* Hf-site Ga near the a-HfO2/a-InGaZn4O7 interface, 2.1 Å from interface 2 in a-HfO2, coordinated by 8 O: HSE06 hybrid DFT (remark: one site in one model; involves a charge at which the stack's own anions bond to each other; this method missed its lab check) ε(+1/-1) − E_VBM, a-HfO2 1.83 eV, energy from the +1/-1 transition level up to the amorphous HfO2 CBM 3.72 eV